[DFT-r2SCAN] Sr₃Nb₂O₇ (strontium niobium oxide) in I4/mmm, No. 139: shear modulus = 78 GPa, Young's modulus = 200 GPa
[DFT-HSE06] Al1 Cd1 S1 Sb1 in Pca2₁, No. 29: calculated least direct gap = 1.93 eV
[DFT-r2SCAN] Fe3AlSi2 in P-3m1: volume = 10.5 Å³/atom
[DFT-r2SCAN] Y₂Ni₁₂As₇ (yttrium nickel arsenide) in P6̄, No. 174, (112̄0) surface plane, spin polarization neglected: surface energy = 1.33 J/m2
[DFT-r2SCAN] Mg1 Na6 O36 Ru5 Sr18 in P3̄, No. 147: density = 5.05 g/cm³, energy above competing phases = 27 meV/atom, cohesive energy = 5.03 eV/atom, states at Fermi level = 0.41 per eV per atom
[r²SCAN, against HSE06's band edges] sinoite (Si₂ON₂), Te substituting for Si: defect's donor level, below the conduction-band bottom = 5.01 eV, defect's acceptor level, above the valence-band top = 4.36 eV, defect's deepest level, from the nearer band edge = 2.25 eV
[DFT-r2SCAN] intermetallic Dy₂Ga₂Al in C2/m, No. 12 (remark: 4f levels left out): calculated band gap = 0.00 eV
[r²SCAN+rVV10, against HSE06's band edges] CdZn4Te4Se in Imm2, Bi on Se's site: defect's acceptor level, above the valence-band top = 0.73 eV, defect's deepest level, from the nearer band edge = 0.73 eV